MoNb2Zn(110) surface (space group P4/mmm), 4.6 Å slab by r2SCAN+SOC => electron work function 4.7 eV
Mg2Al2Se5 (space group P-3m1), sheet, 1 layer by r2SCAN meta-GGA => theoretical Eg 2.0 eV
Cl2CoO2Sr2 (space group I4/mmm), substitutional Fe impurity at the Co site (FeCo), 1/5 substitution by r2SCAN meta-GGA => M_tot per cell 14.9 μB, maximum local spin moment 3.520 μB
scheelite hafnium germanate, substitutional Ir impurity at the Ge site (IrGe), 12.5% Ir doping by optB88-vdW => M_tot per cell 1 μB, maximum local spin moment 0.603 μB
Al2Cu2Ni, slab cut parallel to the (0001) plane, film thickness ~10 Å, plane indexed on the ordered lattice by HSE06 hybrid DFT => theoretical Eg 0.0 eV
AgCdInMgS4 (space group Cm) by r2SCAN meta-GGA => electron effective mass 0.18 mₑ
Ag5Au6Ge(010) surface (space group C2/m), 13.0 Å slab by HSE06 hybrid DFT => electron work function 4.5 eV
NSc2(11-20) surface (space group P63mc), 9.6 Å slab by r2SCAN meta-GGA => nearest-neighbor distance averaged over all atoms 2.125 Å, distance between the top and bottom atomic planes of the slab 8.176 Å, minimum nearest-neighbour distance 2.015 Å
Co3TaTi2(001) surface (space group Imma), 11.8 Å slab by r2SCAN meta-GGA => nearest-neighbor distance averaged over all atoms 2.483 Å, distance between the top and bottom atomic planes of the slab 10.24 Å, minimum nearest-neighbour distance 2.362 Å
Pb5SSe2Te2 (space group Fmm2) by r2SCAN meta-GGA => lattice parameter a 6.289 Å, b-axis lattice constant 6.305 Å, unit-cell edge length c 31.88 Å
Ag3BaSb2(110) surface (space group C2/m), 13.2 Å slab by r2SCAN+SOC => electron work function 3.4 eV
Se4VZr (space group P21), neutral antisite Zr on the vanadium sublattice (Zr_V), 24 atoms per supercell by HSE06 hybrid DFT => density of electronic states g(E) within roughly 0.4 eV on either side of the Fermi level 0.174 states/eV per atom, spin polarisation of the electronic states near the Fermi level 51.03 %, M_tot per cell 3.21 μB, maximum local spin moment 1.718 μB
I4SeTl2(101) surface (space group I4/mmm), 17.6 Å slab by HSE06 hybrid DFT => specific surface energy 0.0 J/m2
Hf2N3V (space group P-3m1), substitutional Ta impurity at the vanadium site (Ta_V), 1/4 substitution by MS-PBEl (remark: doubtful: it includes the strain energy of another functional's geometry) => substitution energy E_sub 0.1 eV
BaCaGe2Rh2 (space group P4mm), neutral antisite Ge on the Rh sublattice (GeRh), 24-atom simulation cell, with respect to the elemental phases by GGA-PBEsol => formation energy 1.8 eV
Ca2GaIrO6 (space group C2/m), substitutional Ge impurity at the Ga site (GeGa), 1/4 substitution by r2SCAN meta-GGA => density of electronic states g(E) within roughly 0.4 eV on either side of the Fermi level 0.304 states/eV per atom, spin polarisation of the electronic states near the Fermi level -72.77 %, M_tot per cell 6.996 μB, maximum local spin moment 0.848 μB